SOGGA run on RbVN2 (Fd-3m, No. 227), point defect P_N, 1 in 16 (remark: doubtful: the cell's symmetry or starting geometry may have kept it from a lower structure) finished: substitution energy E_sub = 1.8 eV
DFT (PBEsol) run on IrGa4Al (I4/mcm, No. 140), point defect Sn_Ga, 1 in 16 finished: substitution energy E_sub = 0.1 eV
DFT-LDA run on W2NCl8 (P-1, No. 2), point defect Br_Cl (site 4 of 4), 1 in 24 (remark: doubtful: it includes the strain energy of another functional's geometry) finished: substitution energy E_sub = 0.3 eV
r2SCAN+rVV10 run on ZnTe (P6422, No. 181), point defect Pt_Zn, 1 in 12 (remark: doubtful) finished: substitution energy E_sub = 1.3 eV
DFT (PBEsol) run on Ti6MoFe (I4/mmm, No. 139), point defect Nb_Mo, 1 in 4 finished: substitution energy E_sub = 0.7 eV
DFT-LDA run on Pd7SnP2Te2 (I4/mmm, No. 139), point defect Sb_Te, 1 in 4 (remark: doubtful: it includes the strain energy of another functional's geometry) finished: substitution energy E_sub = 0.2 eV
r2SCAN+SOC run on Ti6ZnGa (Pm-3, No. 200), point defect Al_Ga, 1 in 4 finished: substitution energy E_sub = 0.5 eV
DFT (PBEsol) run on Sc2TiNbGe2 (P-4m2, No. 115), point defect Ta_Sc, 1 in 8 finished: substitution energy E_sub = 1.0 eV
SevenNet-0 (machine-learned potential) run on TiNb3C2P2 (P3m1, No. 156), point defect Bi_P (next to 3 Nb and 3 Ti), 1 in 8 finished: substitution energy E_sub = 3.0 eV
r2SCAN meta-GGA run on Au7ZnIn2Sb2 (Fmmm, No. 69), point defect Cu_Au (6-fold site), 1 in 14 finished: substitution energy E_sub = 0.6 eV
r2SCAN+SOC run on Nb2MoCu (P4/mmm), Hf substituting for Mo, 1 in 8 (remark: doubtful: it includes the strain energy of another functional's geometry) finished: substitution energy E_sub = 0.8 eV
r2SCAN meta-GGA run on Ti3Ir2In3 (P-62m, No. 189), point defect Nb_Ti, 1 in 9 finished: substitution energy E_sub = 0.9 eV
DFT (PBEsol) run on IrRh5Al6 (C2/m, No. 12), point defect Ge_Al (next to 2 Ir and 6 Rh), 1 in 18 finished: substitution energy E_sub = 1.7 eV
DFT-LDA run on Sc5Si3 (P63/mcm, No. 193), point defect Bi_Sc (15-fold site), 1 in 20 (remark: doubtful: it includes the strain energy of another functional's geometry) finished: substitution energy E_sub = 1.7 eV
r2SCAN+rVV10 run on RbScSe2O6 (P63mc, No. 186), point defect S_O (4-fold site), 1 in 24 (remark: doubtful: it includes the strain energy of another functional's geometry) finished: substitution energy E_sub = 2.7 eV
PET-MAD-S 1.6 (machine-learned potential) run on RuRhGa2 (P4/mmm, No. 123), point defect Au_Rh, 1 in 8 finished: substitution energy E_sub = 1.2 eV
r2SCAN meta-GGA run on Ti3InN (C2/m, No. 12), point defect Pb_In, 1 in 6 finished: substitution energy E_sub = 0.4 eV
mBEEF run on AgZn2GaSe4 (Pm, No. 6), point defect S_Se (next to 1 Ga and 3 Zn), 1 in 16 (remark: doubtful: it includes the strain energy of another functional's geometry) finished: substitution energy E_sub = -0.1 eV
SevenNet-l3i5 (machine-learned potential) run on γ-Ge3N4 (Fd-3m), Na substituting for Ge (6-fold site), 1 in 12 finished: substitution energy E_sub = 4.7 eV
r2SCAN meta-GGA run on diamond-cubic Ge, point defect Ru_Ge, 1 in 54 finished: substitution energy E_sub = 1.2 eV
DFT (PBEsol) run on FeRhPdZn (F-43m), Al substituting for Fe, 1 in 8 finished: substitution energy E_sub = -2.2 eV
DFT (PBEsol) run on KReO4 (C2/c), Sr substituting for K, 1 in 4 finished: substitution energy E_sub = -1.2 eV
PET-OMAD-S (machine-learned potential) run on zinc-blende HgSe, point defect Zn_Hg, 1 in 16 finished: substitution energy E_sub = -0.9 eV
r2SCAN meta-GGA run on Mg4SeTe3 (R3m), Bi substituting for Se, 1 in 4 finished: substitution energy E_sub = 3.4 eV